Simulation summary

TiSiC2 (space group P-4m2), -2% biaxial strain in the (110) plane by HSE06 -> calculated band gap 1.0 eV
Ti2Ga (space group P63/mmc), -1.5% biaxial strain in the (0001) plane by LDA -> calculated band gap 0.0 eV